Calculated properties

uncovered (110) face of tungsten, N atom (in H3N2; bonded to H and N, and to 2 W of the surface) of the adsorbed product of the step N2H4 → NHNH2* + H* (N2H4 dissociates at a bond to H), surface coverage 0.88 nm⁻² by r2SCAN on r2SCAN+rVV10 geometries (remark: the product may have lower forms) → Q_Bader of N (ground state) -0.94 e, Bader charge on N in the core-hole state, including the charge of the hole -0.94 e, increase in the adsorbate's Bader electron population with the core hole (an overestimate of the charge transfer) 0.58
uncovered (0001) face of cobalt, N atom (bonded to N and O, and to Co of the surface) of intact adsorbed N2O, surface coverage 1.19 nm⁻² by r2SCAN on r2SCAN+rVV10 geometries (remark: at best metastable, as a reacted form is lower) → Q_Bader of N (ground state) 0.07 e, Bader charge on N in the core-hole state, including the charge of the hole -0.29 e, increase in the adsorbate's Bader electron population with the core hole (an overestimate of the charge transfer) 0.95
amorphous InGaZnO4 with 6.9 OH groups/nm², N atom (bonded to 2 C and Ga; accepting an H bond from O) of intact adsorbed Ga(NMe2)3, surface coverage 0.86 nm⁻² by r2SCAN on r2SCAN+rVV10 geometries (remark: one small patch, and a learned potential made the glass; the surface is metastable, as it has a lower form; a bond of the surface opens) → Q_Bader of N (ground state) -1.24 e, Bader charge on N in the core-hole state, including the charge of the hole -1.18 e, increase in the adsorbate's Bader electron population with the core hole (an overestimate of the charge transfer) 0.21
(-111)-oriented monoclinic ZrO2 after surface hydroxylation (4.5 × 10¹⁴ OH/cm² in bridging sites), N atom (bonded to 2 C, and to Zr of the surface) of intact adsorbed imidazole, surface coverage 0.75 nm⁻² by r2SCAN on r2SCAN+rVV10 geometries → Q_Bader of N (ground state) -1.35 e, Bader charge on N in the core-hole state, including the charge of the hole -1.19 e, increase in the adsorbate's Bader electron population with the core hole (an overestimate of the charge transfer) 0.14
H/Ru(0001) (1 ML, fcc hollow), N atom (in C8H22N2Si; bonded to 2 H, C and Si) of reacted SiH2(NHtBu)2 (turned into C8H23N2Si (with H from the slab, on Ru)), surface coverage 0.63 nm⁻² by r2SCAN on r2SCAN+rVV10 geometries (remark: other products may be lower) → Q_Bader of N (ground state) -1.36 e, Bader charge on N in the core-hole state, including the charge of the hole -1.33 e, increase in the adsorbate's Bader electron population with the core hole (an overestimate of the charge transfer) 0.57
clean AlN(10-10) surface, N atom (in C2H6N; bonded to 2 C, and to 2 Al of the surface) of reacted Ta(NMe2)5 (split into C8H24N4Ta (on Al and N) and C2H6N (on Al)), surface coverage 0.59 nm⁻² by r2SCAN on r2SCAN+rVV10 geometries (remark: other products may be lower) → Q_Bader of N (ground state) -1.49 e, Bader charge on N in the core-hole state, including the charge of the hole -1.31 e, increase in the adsorbate's Bader electron population with the core hole (an overestimate of the charge transfer) 0.19
clean TiN(100) surface, surface N atom (bonded to 5 Ti, and to Al of the adsorbate; 0.2 Å above the adsorbate-free surface's top heavy atom) beside intact adsorbed AlMeCl2, surface coverage 0.86 nm⁻² by r2SCAN on r2SCAN+rVV10 geometries → Q_Bader of N (ground state) -2.04 e, Bader charge on N in the core-hole state, including the charge of the hole -1.65 e
additional N atom in a-Ru80P20, single cell, lowest-energy site, Ru neighbors at 1.91, 1.91, 1.95 and 1.99 Å by DFT-r2SCAN (remark: a learned potential made the glass) → partial charge on nitrogen from Bader analysis -0.94 e, approximate partial volume of N 6.1 Å³, largest displacement of any host atom (here Ru) 0.54 angstrom
wurtzite gallium nitride, Si_{Ga}-Al_{Ga}, net charge +1 e by DFT-r2SCAN → net Bader charge of one nitrogen atom located 1.0 Å from the centre of the defect -2.03 e, net Bader charge of one nitrogen atom located 2.0 Å from the centre of the defect -1.86 e, mean Bader charge on 2 N atoms at 2.5 Å from the defect centre -1.81 e, mean Bader charge on 2 Ga atoms at 2.7 Å from the defect centre 1.61 e, mean Bader charge on 2 Ga atoms at 2.8 Å from the defect centre 1.61 e, mean Bader charge on 2 N atoms at 2.9 Å from the defect centre -1.86 e
diamond-cubic Ge (space group Fd-3m), N on Ge's site next to Sb on Ge's site, at the measured lattice, charge 0, atom: N with 3 Ge at 1.94 to 1.95 Å, part of the defect by DFT-r2SCAN → QTAIM atomic charge of N in the ground state -1.39 e
cubic niobium (space group Im-3m), nitrogen interstitial at a coherent twin boundary (CTB) lying on (112), after a lateral shift from the ideal structure by DFT-r2SCAN → QTAIM charge of N at the energetically most favorable site in the fault -1.72 e, d_NN(N), lowest-energy fault site 1.999 angstrom, nitrogen Bader net charge away from the fault (bulk-like site) -1.73 e, nearest-neighbor distance of N far from the fault 2.012 angstrom, V_rel (far from the fault) 7.6 Å³
bare (10-10) β-Si3N4, surface N atom (bonded to 3 Si, and to Hf of the adsorbate; 0.3 Å above the adsorbate-free surface's top heavy atom) beside intact adsorbed Hf(NMe2)4, surface coverage 0.76 nm⁻² by r2SCAN on r2SCAN+rVV10 geometries (remark: at best metastable, as a reacted form is lower; a bond of the surface opens) → Q_Bader of N (ground state) -2.28 e, Bader charge on N in the core-hole state, including the charge of the hole -1.71 e
adsorbate-free (100) surface of Si0.5Ge0.5 with p(2×2)-ordered tilted dimers, N atom (in FN; bonded to F, and to Si and Ge of the surface) of reacted NF3 (split into FN (on Ge and Si), F (on Si) and F (on Ge)), surface coverage 0.82 nm⁻² by r2SCAN on r2SCAN+rVV10 geometries (remark: one random arrangement of the alloy; other products may be lower) → Q_Bader of N (ground state) -0.96 e
α-cristobalite SiO2(101) with 4.9 Q³ silanols/nm², N atom (in C2H7NOSb; bonded to 2 C and Sb; accepting an H bond from O) of the adsorbed product of the step O-Sb(NMe2)2* + H2O → O-Sb(NMe2)(OH)* + HNMe2 (earlier: Sb(NMe2)3 binds at O-H and loses NMe2 as HNMe2), surface coverage 0.61 nm⁻² by r2SCAN on r2SCAN+rVV10 geometries (remark: the product may have lower forms; less sure, as electrons probably drifted into a level that the hole pulls down) → Bader charge on N in the core-hole state, including the charge of the hole -1.19 e, increase in the adsorbate's Bader electron population with the core hole (an overestimate of the charge transfer) 0.15
bare Mo(110), N atom (bonded to 2 C and Hf, and to Mo of the surface; one of 3 alike) of intact adsorbed Hf(NEt2)4, coverage 0.65 per nm² by r2SCAN on r2SCAN+rVV10 geometries → Q_Bader of N (ground state) -1.26 e, Bader charge on N in the core-hole state, including the charge of the hole -1.20 e, increase in the adsorbate's Bader electron population with the core hole (an overestimate of the charge transfer) 0.61
hydroxylated wurtzite ZnO(10-10) with 3.0 terminal OH, 3.0 bridging OH and 3.0 H2O per nm², N atom (in C8H25HfN4; bonded to H, 2 C and Hf; donating an H bond to O) of reacted Hf(NMe2)4 (turned into C8H25HfN4 (with H from the slab, on O)), surface coverage 0.75 nm⁻² by r2SCAN on r2SCAN+rVV10 geometries (remark: other products may be lower) → Q_Bader of N (ground state) -1.24 e, Bader charge on N in the core-hole state, including the charge of the hole -1.21 e, increase in the adsorbate's Bader electron population with the core hole (an overestimate of the charge transfer) 0.12
uncovered (110) face of tantalum, N atom (in C2H6N; bonded to 2 C, and to 2 Ta of the surface) of the adsorbed product of the step Ti(NMe2)4 → Ti(NMe2)3* + NMe2*, surface coverage 0.81 nm⁻² by r2SCAN on r2SCAN+rVV10 geometries (remark: the product may have lower forms) → Q_Bader of N (ground state) -1.30 e, Bader charge on N in the core-hole state, including the charge of the hole -1.23 e, increase in the adsorbate's Bader electron population with the core hole (an overestimate of the charge transfer) 0.55
hydroxylated α-Al2O3(0001) surface with 5.1 terminal and 5.1 bridging OH groups per nm², N atom (bonded to 2 H and C, and to Al of the surface; donating an H bond to O) of intact adsorbed aniline, surface coverage 0.73 nm⁻² by r2SCAN on r2SCAN+rVV10 geometries (remark: at best metastable, as a reacted form is lower; a bond of the surface opens) → Q_Bader of N (ground state) -1.36 e, Bader charge on N in the core-hole state, including the charge of the hole -1.30 e, increase in the adsorbate's Bader electron population with the core hole (an overestimate of the charge transfer) 0.14
additional N atom in a-W64B20N16, single supercell, most stable site, W neighbour distances 2.04, 2.08, 2.08, 2.26, 2.32 Å by DFT-r2SCAN (remark: a most stable site has a host atom moved to another place, and a lower one may have been missed; a learned potential made the glass) → partial charge on nitrogen from Bader analysis -1.45 e, approximate partial volume of N 0.8 Å³, largest displacement of any host atom (here B) 4.00 angstrom
amorphous Ta2O5 with 4.7 OH groups/nm², N atom (in C8H19N2Ta; bonded to C and Ta) of the adsorbed product of the step O-H* + O-Ta(NtBu)(NEt2)2* → (O)2Ta(NtBu)(NEt2)* + HNEt2 (earlier: Ta(NtBu)(NEt2)3 binds at O-H and loses NEt2 as HNEt2), surface coverage 0.79 nm⁻² by r2SCAN on r2SCAN+rVV10 geometries (remark: one small patch, and a learned potential made the glass; the surface is metastable, as it has a lower form; the product may have lower forms) → Q_Bader of N (ground state) -1.25 e, Bader charge on N in the core-hole state, including the charge of the hole -1.11 e, increase in the adsorbate's Bader electron population with the core hole (an overestimate of the charge transfer) 0.26